DFT results

- intermetallic Hf$_{8}$CuAu$_{3}$ (space group P4/mmm): r2SCAN net magnetization 0.00 μ_B/atom
- Mg8Ge3SiO16 (space group P-4m2): HSE06 theoretical band gap E$_{g}$ 5.55 eV
- gallium chromium telluride Ga$_{2}$Cr$_{7}$Te$_{16}$ (space group R$\bar{3}$m): r2SCAN+D4 volume 27.3 Å^3/atom
- intermetallic LaCoAl (space group C2/m): PBEsol E$_{f}$ -0.40 eV/atom
- silver platinum oxide AgPt$_{3}$O$_{4}$ (space group Pm$\bar{3}$n): r2SCAN elastic shear modulus 63 GPa, Young's modulus E 172 GPa
- defect chalcopyrite ZnAl$_{2}$Se$_{4}$, neutral Zn-site vacancy: r2SCAN+rVV10 total magnetic moment change ΔM upon vacancy formation 2 Bohr magnetons
- Li$_{5}$Cd$_{2}$GaGe$_{2}$O$_{10}$ (space group P2$_{1}$): r2SCAN ρ 4.61 g/cm^3, energy above the convex hull of competing phases 10 meV atom⁻¹, energy of cohesion 4.43 eV/atom
- intermetallic LaCo$_{2}$Al$_{9}$ (space group P6/mmm): a search for other structures (r2SCAN, from learned potentials' guesses) energy difference E(lowest other structure found) − E(crystal) 31 meV atom⁻¹
- Li$_{3}$Sb(OH)$_{6}$Cl$_{2}$ (space group C2): r2SCAN+rVV10 volume 10.8 Å^3/atom
- intermetallic VIr$_{4}$Zn$_{3}$ (space group Pmmn): r2SCAN E$_{f}$ -0.37 eV/atom
- Lu$_{2}$O$_{2}$S (space group P$\bar{3}$m1): r2SCAN elastic shear modulus 76 GPa, Young's modulus E 193 GPa
- Cs2Ge2SiO7 (space group Pmn21): HSE06 theoretical band gap E$_{g}$ 4.84 eV
- tetragonal Cu$_{3}$AsS$_{4}$: r2SCAN elastic shear modulus 36 GPa, Young's modulus E 93 GPa; vs expt.: Cu3AsS4 (phase not stated): shear modulus 47.5 GPa (298 K, ultrasound), Young's modulus 132 GPa (298 K)
- LiZnBeAlS$_{4}$ (011) surface (space group Pc): r2SCAN surface energy γ 0.51 J m⁻²
- Na$_{8}$Au$_{2}$Te$_{5}$Br$_{2}$Cl$_{28}$ (space group P$\bar{1}$): r2SCAN+rVV10 net magnetization 0.00 μ_B/atom
- barium iridium oxide Ba$_{2}$IrO$_{3}$ (space group Immm): r2SCAN net magnetization 0.00 μ_B/atom
- CoGa2 (space group Fddd), (311) surface: PET-MAD, on structures that it relaxed and DFT didn't (remark: on (311), with the saddle 0.31 eV below the gas) activation energy for dissociative chemisorption of H$_{2}$(g) (ML potential energies and geometries) 0.00 eV
- Ti$_{14}$W$_{4}$B$_{4}$C$_{17}$ (10$\bar{1}$0) surface (space group P$\bar{3}$m1): r2SCAN (remark: perhaps lowered by a distortion) surface energy γ 2.93 J m⁻²
- magnesium hafnium oxide Mg$_{2}$Hf$_{5}$O$_{12}$ (space group P1): r2SCAN E$_{f}$ -3.59 eV/atom
- hafnium platinum tin germanide Hf$_{2}$Pt$_{2}$SnGe (space group P$\bar{4}$m2), (112) facet: r2SCAN+rVV10 surface energy γ 2.27 J m⁻²
- zirconium germanide ZrGe$_{2}$ (space group P6$_{2}$22): r2SCAN net magnetization 0.00 μ_B/atom
- thorium aluminum carbide ThAl$_{4}$C$_{4}$ (space group I4): r2SCAN E$_{f}$ -0.33 eV/atom
- Cu$_{2}$Nb$_{2}$Se$_{3}$S (space group P2$_{1}$/c): r2SCAN+rVV10 lowest antisite pair formation energy 4.53 eV
- calcium copper magnesium oxide CaCuMg$_{14}$O$_{16}$ (space group Pmmm): r2SCAN+U+rVV10 largest local moment 0.68 Bohr magnetons, volume magnetization μ$_{0M}$ 0.00 T, lowest energy among non-FM spin configurations, referenced to FM -20 meV per magnetic atom